Relaxed structures from a DFT study of these cases:
- Si(NCO)4 adsorbed on a full inhibitor layer of butanethiol (bound by BuSH → C4H9S* + ½ H2; 5.9 per nm²) on bare Mo(110)
- the reaction [C4H9S]* + Si(NCO)4 → NCO* + [C4H9S]Si(NCO)3 at a full inhibitor layer of butanethiol (bound by BuSH → C4H9S* + ½ H2; 5.9 per nm²) on bare Mo(110)
- the reaction Si(NCO)4 → Si(NCO)3* + NCO* at a full inhibitor layer of butanethiol (bound by BuSH → C4H9S* + ½ H2; 5.9 per nm²) on bare Mo(110)
- Si(NCO)4 adsorbed on a full inhibitor layer of butanethiol (bound by BuSH → C4H9S* + ½ H2; 5.9 per nm²), less one molecule per cell, on bare Mo(110)
- the reaction Si(NCO)4 → Si(NCO)3* + NCO* at a full inhibitor layer of butanethiol (bound by BuSH → C4H9S* + ½ H2; 5.9 per nm²), less one molecule per cell, on bare Mo(110)
- the reaction [C4H9S]* + Si(NCO)4 → NCO* + [C4H9S]Si(NCO)3 at a full inhibitor layer of butanethiol (bound by BuSH → C4H9S* + ½ H2; 5.9 per nm²), less one molecule per cell, on bare Mo(110)

They can include metastable forms and reference structures, such as a clean host or a free molecule. Learned potentials proposed many of the starting structures, and made any amorphous part.

A slab (C32H72Mo88S8), relaxed in r2SCAN+rVV10 with the first 44 atoms held:
200
Lattice="12.9631 0 0 -6.1003 11.8623 0 0 0 27.5" pbc="T T F"
Mo 6.482 0 6
Mo 9.15 0.539 6
Mo 11.819 1.078 6
Mo 1.525 1.618 6
Mo 4.194 2.157 6
Mo 6.863 2.696 6
Mo 9.532 3.235 6
Mo -0.762 3.774 6
Mo 1.906 4.314 6
Mo 4.575 4.853 6
Mo 7.244 5.392 6
Mo -3.05 5.931 6
Mo -0.381 6.47 6
Mo 2.288 7.01 6
Mo 4.957 7.549 6
Mo 7.625 8.088 6
Mo -2.669 8.627 6
Mo 0 9.166 6
Mo 2.669 9.706 6
Mo 5.338 10.245 6
Mo -4.957 10.784 6
Mo -2.288 11.323 6
Mo 0 0 8.223
Mo 2.669 0.539 8.223
Mo 5.338 1.078 8.223
Mo 8.007 1.618 8.223
Mo 10.676 2.157 8.223
Mo 0.381 2.696 8.223
Mo 3.05 3.235 8.223
Mo 5.719 3.774 8.223
Mo 8.388 4.314 8.223
Mo -1.906 4.853 8.223
Mo 0.763 5.392 8.223
Mo 3.431 5.931 8.223
Mo 6.1 6.47 8.223
Mo 8.769 7.01 8.223
Mo -1.525 7.549 8.223
Mo 1.144 8.088 8.223
Mo 3.813 8.627 8.223
Mo 6.482 9.166 8.223
Mo -3.813 9.706 8.223
Mo -1.144 10.245 8.223
Mo 1.525 10.784 8.223
Mo 4.194 11.323 8.223
Mo 11.794 1.095 10.417
Mo -0.749 3.762 10.443
Mo 1.897 4.329 10.433
Mo 4.547 4.864 10.436
Mo 9.899 5.925 10.436
Mo 2.305 7.016 10.444
Mo 7.593 8.109 10.424
Mo -2.67 8.604 10.43
Mo 2.665 9.711 10.432
Mo -4.956 10.786 10.45
Mo 0.403 11.856 10.415
Mo 9.149 0.554 10.465
Mo 1.546 1.594 10.46
Mo 4.19 2.155 10.472
Mo 6.849 2.716 10.469
Mo 9.538 3.248 10.518
Mo 7.244 5.364 10.451
Mo -0.398 6.463 10.507
Mo 4.967 7.557 10.461
Mo -0.008 9.15 10.463
Mo 5.332 10.232 10.461
Mo -2.275 11.316 10.481
Mo 8.752 7.013 12.534
Mo 12.933 0.004 12.567
Mo 5.351 1.034 12.616
Mo 7.992 1.568 12.627
Mo 10.69 2.146 12.641
Mo 0.356 2.657 12.573
Mo 3.116 3.24 12.599
Mo 0.855 5.41 12.614
Mo 3.411 5.89 12.62
Mo 6.071 6.472 12.572
Mo 3.787 8.641 12.636
Mo -3.797 9.667 12.573
Mo -1.131 10.242 12.56
Mo 1.505 10.758 12.567
Mo 4.189 11.303 12.61
Mo 5.759 3.794 12.684
Mo -1.52 7.534 12.694
Mo 1.177 8.114 12.658
Mo 6.508 9.184 12.717
Mo 2.612 0.473 12.779
Mo 8.358 4.344 12.783
Mo -1.891 4.825 12.764
S 9.499 0.931 14.439
S 3.881 1.814 14.375
S -0.214 4.156 14.389
S 9.728 6.013 14.433
S 5.26 7.84 14.417
S -4.938 10.858 14.374
S 7.038 3.508 14.726
S -0.125 7.972 14.701
H -0.943 10.292 14.897
H 1.62 10.263 15.05
C -0.362 9.606 15.542
H 9.592 2.827 15.869
C 0.955 10.235 15.934
H 2.033 4.939 16.036
H 7.226 5.619 15.958
H -1.92 7.22 15.972
H -3.616 7.699 16.037
C 9.674 1.76 16.09
C -0.093 4.699 16.143
C 6.702 4.676 16.138
H 5.627 4.872 16.112
H -0.354 5.759 16.12
C -2.939 6.844 16.072
H 6.923 8.168 16.089
C 5.85 8.382 16.095
H 5.706 9.464 16.096
H 1.245 0.508 16.21
H 11.812 1.781 16.244
C 3.888 1.962 16.221
C -5.072 11.3 16.179
H 0.793 11.277 16.224
H 5.894 1.29 16.444
H 4.102 3.017 16.416
H -0.99 9.406 16.42
H 6.836 11.168 16.427
H 4.702 0.016 16.586
H 2.872 1.748 16.559
H 8.788 1.46 16.658
H 1.513 3.414 16.734
H -0.848 4.138 16.699
C 1.292 4.486 16.707
H 1.971 8.504 16.694
H 3.616 10.378 16.671
C 10.951 1.432 16.828
H -3.132 10.615 16.794
H 11.06 0.346 16.926
C 4.909 1.054 16.862
H -4.412 9.435 17.01
C 1.684 9.5 17.049
C -4.178 10.501 17.099
H 10.191 4.995 17.163
H 4.073 7.905 17.197
C -3.083 6.029 17.338
H 5.304 6.656 17.252
C 5.152 7.737 17.271
H 6.719 2.97 17.428
H 8.215 3.857 17.42
C 7.129 3.984 17.423
C 2.908 10.281 17.499
H 8.835 5.992 17.653
H 2.627 11.291 17.809
H 1 9.345 17.893
H 1.267 6.165 18.046
H 10.75 3.143 18.12
C 1.418 5.081 18.106
H 3.573 5.181 18.101
C 10.948 2.069 18.216
H -1.175 6.569 18.158
H 3.416 9.808 18.339
C 4.924 1.189 18.382
H 0.139 2.221 18.399
C -2.229 6.646 18.445
H -2.444 7.718 18.501
H 1.929 0.152 18.626
C 5.679 8.31 18.586
H 5.602 9.403 18.552
C -4.359 10.938 18.551
H 7.019 0.737 18.692
H 5.031 2.246 18.653
H 0.617 4.691 18.746
C 6.708 4.683 18.71
C 2.773 4.781 18.729
H 7.047 5.725 18.703
H 6.751 8.089 18.672
H -0.131 11.186 18.745
H 3.956 0.874 18.785
H 10.107 1.665 18.794
H 2.93 3.703 18.822
H 5.615 4.724 18.759
H -5.407 10.796 18.834
C 6.04 0.378 19.024
C -0.715 1.852 18.975
H 12.415 0.79 19.163
H -2.415 10.249 19.229
C -3.466 10.182 19.523
H -3.735 9.124 19.555
H 2.874 5.224 19.722
H 3.87 7.983 19.734
H -2.225 4.934 19.778
C -2.449 6.004 19.806
C 4.942 7.781 19.809
H -0.717 2.366 19.938
H 8.343 3.915 19.907
C 7.253 3.974 19.944
H 5.063 6.701 19.904
H 6.873 2.952 20.006
H 6.013 0.44 20.114
H 9.475 6.113 20.129
H -3.556 10.576 20.537
H -1.812 6.457 20.568
H 5.307 8.243 20.728
H 6.976 4.491 20.865

A slab (C29H63Mo88NOS7), relaxed in r2SCAN+rVV10 with the first 44 atoms held:
189
Lattice="12.9631 0 0 -6.1003 11.8623 0 0 0 32.5" pbc="T T F"
Mo 6.482 0 6
Mo 9.15 0.539 6
Mo 11.819 1.078 6
Mo 1.525 1.618 6
Mo 4.194 2.157 6
Mo 6.863 2.696 6
Mo 9.532 3.235 6
Mo -0.762 3.774 6
Mo 1.906 4.314 6
Mo 4.575 4.853 6
Mo 7.244 5.392 6
Mo -3.05 5.931 6
Mo -0.381 6.47 6
Mo 2.288 7.01 6
Mo 4.957 7.549 6
Mo 7.625 8.088 6
Mo -2.669 8.627 6
Mo 0 9.166 6
Mo 2.669 9.706 6
Mo 5.338 10.245 6
Mo -4.957 10.784 6
Mo -2.288 11.323 6
Mo 0 0 8.223
Mo 2.669 0.539 8.223
Mo 5.338 1.078 8.223
Mo 8.007 1.618 8.223
Mo 10.676 2.157 8.223
Mo 0.381 2.696 8.223
Mo 3.05 3.235 8.223
Mo 5.719 3.774 8.223
Mo 8.388 4.314 8.223
Mo -1.906 4.853 8.223
Mo 0.763 5.392 8.223
Mo 3.431 5.931 8.223
Mo 6.1 6.47 8.223
Mo 8.769 7.01 8.223
Mo -1.525 7.549 8.223
Mo 1.144 8.088 8.223
Mo 3.813 8.627 8.223
Mo 6.482 9.166 8.223
Mo -3.813 9.706 8.223
Mo -1.144 10.245 8.223
Mo 1.525 10.784 8.223
Mo 4.194 11.323 8.223
Mo 11.79 1.095 10.425
Mo 1.559 1.591 10.424
Mo 6.841 2.71 10.449
Mo -0.773 3.762 10.439
Mo 1.88 4.333 10.43
Mo 4.556 4.848 10.439
Mo 7.224 5.37 10.444
Mo 9.877 5.932 10.434
Mo -2.656 8.608 10.427
Mo -0.008 9.178 10.42
Mo -4.946 10.788 10.439
Mo 0.419 11.849 10.419
Mo 9.165 0.551 10.468
Mo 4.193 2.156 10.461
Mo 9.541 3.237 10.501
Mo -0.406 6.461 10.499
Mo 2.274 7.014 10.474
Mo 4.953 7.559 10.52
Mo 7.6 8.089 10.464
Mo 2.665 9.706 10.456
Mo 5.346 10.228 10.463
Mo -2.272 11.326 10.46
Mo -0.003 0.036 12.537
Mo 0.415 2.659 12.532
Mo 5.37 1.023 12.592
Mo 7.991 1.585 12.604
Mo 3.063 3.213 12.586
Mo 3.36 5.87 12.625
Mo 6.074 6.468 12.638
Mo 8.734 6.982 12.585
Mo -1.52 7.579 12.588
Mo 1.125 8.064 12.623
Mo -3.73 9.7 12.555
Mo -1.105 10.23 12.565
Mo 1.509 10.738 12.583
Mo 4.192 11.308 12.629
Mo 5.724 3.794 12.721
Mo 8.324 4.316 12.659
Mo -1.993 4.912 12.731
Mo 0.744 5.329 12.729
Mo 6.59 9.268 12.737
Mo 2.657 0.492 12.771
Mo 10.699 2.199 12.758
Mo 3.879 8.647 12.792
N 2.618 7.398 13.856
S -0.762 3.636 14.347
S -4.898 10.885 14.33
S 9.415 0.864 14.404
S 3.985 1.877 14.352
C 1.704 6.432 14.378
S 5.526 7.992 14.442
S -2.802 6.474 14.528
S 7.128 3.732 14.742
H -0.678 7.278 15.388
H 7.321 6.025 15.514
H -1.933 8.536 15.467
O 1.488 6.274 15.591
C -1.711 7.486 15.68
C 6.998 5.094 15.986
H 1.518 3.714 16.121
C -0.588 4.036 16.137
H -0.517 5.121 16.145
H 3.855 9.659 16.128
C 9.37 1.287 16.202
C 4.054 1.901 16.195
H 9.185 2.364 16.217
H 5.936 5.177 16.237
C -5.073 11.154 16.152
H 1.239 0.355 16.292
C 5.475 8.265 16.27
H -1.128 11.823 16.342
H 6.092 1.309 16.412
H 11.502 1.305 16.439
H 4.261 2.943 16.449
H 6.83 10.994 16.363
H 3.048 1.653 16.543
H 3.351 8.015 16.46
H 6.273 8.973 16.502
H 8.484 0.782 16.598
H -1.51 3.707 16.624
H 5.725 7.305 16.724
C 4.114 8.762 16.705
H -4.336 9.225 16.742
C 5.107 0.969 16.752
H 0.599 2.36 16.797
C 0.663 3.454 16.754
H -3.128 10.5 16.781
H 8.891 4.708 16.907
C 10.622 0.907 16.958
C -4.179 10.28 17.002
H 4.634 11.679 16.966
C -1.917 7.152 17.148
C 7.837 4.771 17.209
H -1.942 6.067 17.289
H 0.171 7.424 17.526
H -2.884 7.529 17.493
H 7.561 3.782 17.598
H 7.942 6.799 17.913
H -0.8 8.834 17.892
C -0.776 7.74 17.977
H 0.937 5.123 18.054
H 2.526 10.56 18.062
C 0.861 4.036 18.152
C 4.088 9.074 18.198
C 5.044 0.934 18.277
H 3.003 3.766 18.302
C 7.689 5.81 18.316
C 10.572 1.435 18.392
H 10.487 2.528 18.367
H 1.939 8.939 18.41
H 4.887 9.788 18.436
C -4.471 10.51 18.484
H 0.059 10.949 18.5
H 4.071 0.534 18.587
H 6.638 5.866 18.622
C 2.744 9.647 18.621
H 7.137 0.543 18.656
H -0.252 1.334 18.729
H 5.086 1.958 18.666
H 7.442 10.265 18.678
H -4.366 11.579 18.705
H -0.029 3.833 18.761
H 4.313 8.166 18.769
C 6.163 0.107 18.891
H 9.658 1.074 18.877
H 2.071 2.409 18.938
C 2.099 3.499 18.855
C 11.784 1.028 19.218
H 9.617 5.46 19.241
H -2.523 9.914 19.227
H -3.731 8.63 19.258
H 5.721 11.807 19.347
C -0.817 7.325 19.442
C -3.579 9.701 19.41
C 8.563 5.499 19.523
H -0.733 6.239 19.537
H 2.716 9.89 19.686
H 2.192 3.907 19.863
H -1.75 7.626 19.922
H 6.077 0.051 19.978
H 8.299 4.529 19.954
H 0.007 7.771 20.003
H 11.765 1.483 20.21
H 8.456 6.253 20.307
H -3.79 9.921 20.458

A molecule (C7H9N3O3SSi), relaxed in r2SCAN+rVV10:
24
C7H9N3O3SSi
C -1.17 3.324 -0.103
C -0.833 1.841 -0.053
C -1.035 1.151 -1.393
C -0.731 -0.339 -1.379
S 1.073 -0.681 -1.16
H -1.019 3.797 0.868
H -0.54 3.843 -0.829
H -2.21 3.483 -0.394
H -1.454 1.346 0.703
H 0.207 1.712 0.262
H -2.079 1.267 -1.709
H -0.425 1.639 -2.159
H -1.003 -0.808 -2.324
H -1.288 -0.843 -0.586
Si 1.063 -1.756 0.64
O 0.28 1.107 3.227
C 0.39 0.142 2.583
N 0.456 -0.883 1.962
O 4.916 -2.586 0.376
C 3.8 -2.391 0.64
N 2.66 -2.207 0.974
O -0.792 -4.965 -0.649
C -0.344 -4.057 -0.073
N 0.077 -3.138 0.577
